DFT results

- Rb2KWS4 in I-42m: DFT-PBEsol formation enthalpy -0.9 eV per atom
- CaMgSn2O6 in Imm2: DFT-r2SCAN average distance d_avg from Mg to the 5 nearest atoms 2.142 Å
- MnIrBr6 in R-3: DFT-PBEsol magnetic moment per atom 0.0 μ_B/atom
- MoSiSb in P4/nmm: DFT-PBEsol density of electronic states g(E) within roughly 0.2 eV on either side of the Fermi level 0.693 states/eV per atom, modulus of rigidity (Hill average) 65.02 GPa, E_Hill 170.4 GPa, elastic stiffness constant C11 201.0 GPa, elastic stiffness constant C12 155.9 GPa, elastic stiffness constant C13 116.2 GPa
- TiSe2Cl2 in P-1: HISS+SOC calculated direct band gap 2.246 eV
- Sc6Co3RuNi2 in I4mm: SevenNet-l3i5 (machine-learned potential) speed of sound (shear waves, polycrystal) 2.430 km s⁻¹, Debye temperature ΘD from the average sound velocity 325.5 K
- BiSI in P2_1/m: r²SCAN+D3(BJ) calculated electronic band gap 1.8 eV; vs measured: BiSI (Pnma): optical gap = 1.58 eV (light polarised E perpendicular to c)
- Hf3TaCN3 in Pm-3m: DFT-r2SCAN density ρ 13.93 g/cm^3, mean NN distance 2.256 Å, lattice parameter a 4.512 Å, mean Ta-site bond distance (CN = 6) 2.256 Å